Computed values

According to rev-vdW-DF2, the MoHCl3 adsorbate on Mo(110) (remark: this method missed its lab check; some starts fell apart, so it may be short-lived) has a ΔEf (vs. Mo(s), HCl(g), H2(g)) of -5.03 eV.

At the r2SCAN level, substitutional N at the O site in amorphous In2O3 (at an O site originally bonded to In at 2.15 Å, In at 2.17 Å, In at 2.20 Å, In at 2.33 Å, Fermi level at the conduction band minimum, against ½N2 and ½O2) (remark: a learned potential made the glass; not checked against measurements, and a related check on crystals missed; one site in one model) shows a formation energy of the defect in the +1 charge state of 5.18 eV and a formation energy of the defect in the -1 charge state of 4.37 eV.

According to RPBE//rev-vdW-DF2, the CHCCHCC adsorbate on Ru(0001) (remark: the same calculation in rev-vdW-DF2 missed its lab check) has a formation energy referenced to gas-phase CH4 and H2 of 6.92 eV.

According to rev-vdW-DF2, SiHF2* on Si-terminated TaSi2(10-12) (remark: this method missed its lab check) has a formation energy referenced to gas-phase HF, SiH4 and H2 of -3.14 eV.

According to rev-vdW-DF2, SiCl2N(C(CH3)(NCH3))(CH3) adsorbed on Si-terminated CoSi2(111) (remark: this method missed its lab check) has a formation energy relative to CH4(g), NH3(g), SiH4(g), HCl(g) and H2(g) of 0.18 eV.

At the rev-vdW-DF2 level, cyclo-CCCHCHCH_ads at the Al/Co-terminated CoAl(110) surface (remark: this method missed its lab check) shows a formation energy referenced to gas-phase CH4 and H2 of 5.87 eV.

According to r2SCAN+rVV10//rev-vdW-DF2, Ti(N(CH3)2)2N adsorbed on N/Ti-terminated TiN(100) (remark: the same calculation in rev-vdW-DF2 missed its lab check) has a ΔEf [Ti(s), CH4(g), NH3(g), H2(g) reference] of 0.77 eV.

At the r2SCAN+rVV10//rev-vdW-DF2 level, the cyclic adsorbate cyclo[CH2CH2CH2CH2CH] on a Co(0001) slab (remark: the same calculation in rev-vdW-DF2 missed its lab check) shows a formation energy referenced to gas-phase CH4 and H2 of 3.81 eV.

At the RPBE//rev-vdW-DF2 level, the CH3C(O)NCH adsorbate on Ni(111) (remark: the same calculation in rev-vdW-DF2 missed its lab check) shows a ΔE_form (ref. CH4(g), NH3(g), H2O(g), H2(g)) of 5.05 eV.

According to HISS, an extra hydrogen atom in an interstitial position near the Al2O3/SiC(0001) boundary (4H polytype) (1.2 Å into the amorphous Al2O3 from interface 1, the Si face, (0001), of 4H-SiC against Al2O3, bonded to 1 O at charge +1, bonded to 2 Al at charge -1, Fermi level at the VBM of 4H-SiC, against H2 molecules) (remark: one site in one model; includes a wider rearrangement of the stack; its depth differs with its charge; not checked against measurements) has a formation energy, charge state -1 of 3.16 eV.

At the HSE06 level, N on O's site in amorphous In-Zn oxide (In:Zn = 1:3) (at an O site originally bonded to Zn at 1.99 Å, Zn at 2.02 Å, In at 2.13 Å, In at 2.30 Å, Fermi level at the conduction band minimum, against ½N2 and ½O2) (remark: a learned potential made the glass; not checked against measurements, and a related check on crystals missed; one site in one model) shows a formation energy of the defect in the +1 charge state of 5.98 eV and a formation energy of the defect in the -1 charge state of 3.68 eV.

According to optB88-vdW//rev-vdW-DF2, Ni(cyclo[CCHCHCHCH])Cp adsorbed on Ni-terminated δ-Ni2Si(100) (axes b < a < c) (remark: the same calculation in rev-vdW-DF2 missed its lab check) has a ΔEf (vs. Ni(s), CH4(g), H2(g)) of 9.31 eV.

According to optB88-vdW//rev-vdW-DF2, Ir(PF3)2/IrSi(011), Si-terminated, axes b < a < c (remark: the same calculation in rev-vdW-DF2 missed its lab check) has a ΔEf [Ir(s), HF(g), PH3(g), H2(g) reference] of -5.91 eV.

According to optB88-vdW//rev-vdW-DF2, CH2CC adsorbed on Al/Ir-terminated IrAl(110) (remark: the same calculation in rev-vdW-DF2 missed its lab check) has a formation energy referenced to gas-phase CH4 and H2 of 4.09 eV.

At the HSE06 level, hydrogen interstitial near the heterointerface of an amorphous Al2O3 film on amorphous InGaZn4O7 (1.1 Å into the amorphous Al2O3 from interface 1, bonded to 1 O at charge +1, bonded to 1 Ga + 1 Zn at charge -1, Fermi level at the VBM of amorphous InGaZn4O7, against H2 molecules) (remark: one site in one model; its depth differs with its charge; not checked against measurements) shows a formation energy, charge state -1 of 4.12 eV.

According to optB88-vdW//rev-vdW-DF2, Rh(CH2CHCH2)2 adsorbed on the Rh(111) surface precovered with 5.7 × 10^14 CO/cm² (1.57 nm² cell) (remark: the same calculation in rev-vdW-DF2 missed its lab check on clean surfaces) has a ΔEf (vs. Rh(s), CH4(g), H2(g)) of 4.61 eV.

At the RPBE//rev-vdW-DF2 level, OH_ad on N-term. ε-TaN(10-11) (remark: the same calculation in rev-vdW-DF2 missed its lab check) shows a formation energy referenced to gas-phase H2O and H2 of -1.63 eV.

At the rev-vdW-DF2 level, TaH(CH3)3Cl* on Al-terminated Al3Ta(110) (remark: this method missed its lab check) shows a ΔEf [Ta(s), CH4(g), HCl(g), H2(g) reference] of -0.01 eV.

At the RPBE//rev-vdW-DF2 level, Ni(CH2CHCH2) on Ni/Si-terminated NiSi(111) with 13.0 preadsorbed Si atoms per nm² (1.16 nm² cell) (remark: the same calculation in rev-vdW-DF2 missed its lab check on clean surfaces) shows a ΔEf (vs. Ni(s), CH4(g), H2(g)) of 2.65 eV and a coverage-induced change in adsorption energy from the clean surface (positive if weaker) of 0.48 eV.

At the RPBE//rev-vdW-DF2 level, SiHCl2* on Si-terminated C54-TiSi2(111) with 3.7 preadsorbed N(CH3)2* per nm² (1.36 nm² cell) (remark: the same calculation in rev-vdW-DF2 missed its lab check on clean surfaces; the layer rearranges into a higher form than its reference, and a lower one may exist) shows a formation energy referenced to gas-phase HCl, SiH4 and H2 of -0.62 eV and a coverage-induced change in adsorption energy from the clean surface (positive if weaker) of 0.76 eV.

At the HISS level, hydrogen interstitial near the heterointerface of an amorphous HfO2 film on amorphous InGaZnO4 (5.2 Å into the amorphous HfO2 from interface 1, bonded to 1 O at charge +1, bonded to 2 Hf at charge -1, Fermi level at the VBM of amorphous InGaZnO4, against H2 molecules) (remark: one site in one model; not converged with the cell's size; not checked against measurements) shows a formation energy, charge state -1 of 4.74 eV.

At the r2SCAN+rVV10//rev-vdW-DF2 level, Ir(EtCp)(CO) adsorbed on Ir(111) (remark: the same calculation in rev-vdW-DF2 missed its lab check) shows a ΔEf [Ir(s), CH4(g), H2O(g), H2(g) reference] of 7.36 eV.

At the HSE06 level, missing O atom near the interface of amorphous HfO2 with amorphous In3GaZn2O8 (2.9 Å into the amorphous In3GaZn2O8 from interface 1, at a site bonded to 2 Ga + 2 In, Fermi level at the VBM of amorphous In3GaZn2O8, against O2 molecules) (remark: one site in one model; not checked against measurements) shows a formation energy, charge state 0 of 3.54 eV.

According to optB88-vdW//rev-vdW-DF2, CHCHC on Co/Si-terminated CoSi(100) with 16.2 preadsorbed Si atoms per nm² (1.17 nm² cell) (remark: the same calculation in rev-vdW-DF2 missed its lab check on clean surfaces; the surface itself rearranges; the layer rearranges into a lower form than its reference; the layer is metastable) has a formation energy referenced to gas-phase CH4 and H2 of 2.74 eV and a coverage-induced change in adsorption energy from the clean surface (positive if weaker) of -1.03 eV.

According to RPBE//rev-vdW-DF2, C2 on Al/Sc-terminated Al3Sc(111) (remark: the same calculation in rev-vdW-DF2 missed its lab check; the surface itself rearranges) has a formation energy referenced to gas-phase CH4 and H2 of 3.94 eV.

According to optB88-vdW//rev-vdW-DF2, CHCHCH on Hf/N-terminated HfN(100) (remark: the same calculation in rev-vdW-DF2 missed its lab check; the program warned about an electronic state) has a formation energy referenced to gas-phase CH4 and H2 of 3.01 eV.

At the PBEsol on r2SCAN geometries level, the neutral Si vacancy in Ti3SiC2 in P63/mmc, no. 194 (remark: not checked against measurements) shows a formation energy relative to bulk Si of 2.48 eV.

At the HISS level, oxygen interstitial (O_i) in amorphous Ga-Zn oxide with Ga:Zn = 1:1 (at a site where it rests at charge 0 as a peroxide ion, with O bonded to Zn at 2.02 Å, Ga at 2.04 Å, Zn at 2.25 Å, and O bonded to Zn at 1.99 Å, Zn at 2.02 Å, Fermi level at the conduction band minimum, against ½O2) (remark: a learned potential made the glass; not checked against measurements, and a related check on crystals missed; one site in one model) shows a formation energy of the defect in the 0 charge state of 0.91 eV and a formation energy of the defect in the -2 charge state of -2.86 eV.

According to DD-PBE0, O_i in amorphous InGaZnO4 (at a site where it rests at charge 0 as a peroxide ion, with O bonded to Ga at 1.91 Å, Ga at 2.08 Å, and O bonded to Zn at 2.00 Å, In at 2.17 Å, Fermi level at the conduction band minimum, against ½O2) (remark: a learned potential made the glass; not checked against measurements, and a related check on crystals missed; one site in one model; includes a lasting rearrangement of the glass) has a formation energy of the defect in the -2 charge state of -1.78 eV.

At the rev-vdW-DF2 level, SiBrI2(ads) on Si-terminated MoSi2(112), tetragonal phase (remark: this method missed its lab check) shows a ΔE_form (ref. HBr(g), SiH4(g), HI(g), H2(g)) of -3.58 eV.

According to r2SCAN, O interstitial near the SiO2/Si3N4 interface (3.2 Å into the amorphous Si3N4 from interface 1, bonded to 2 Si at charge 0, bonded to 2 Si at charge -2, Fermi level at the VBM of amorphous Si3N4, against O2 molecules) (remark: one site in one model; not checked against measurements) has a formation energy, charge state 0 of -3.33 eV.

At the HSE06 level, an O vacancy near the interface of Al2O3 on GaN(0001) (4.8 Å into the amorphous Al2O3 from interface 1, the Ga face, (0001), of GaN against Al2O3, at a site bonded to 3 Al, Fermi level at the VBM of GaN, against O2 molecules) (remark: one site in one model; a lower structure may be missing; not checked against measurements) shows a formation energy, charge state +2 of 2.00 eV.